DFT results

With DD-PBE0, we obtain for an O vacancy in amorphous In-Zn oxide (In:Zn = 1:3) (remark: a learned potential made the glass; not checked against measurements) a sample-to-sample standard deviation of the long-range migration barrier out of the deepest site, charge state +2 of 0.18 eV.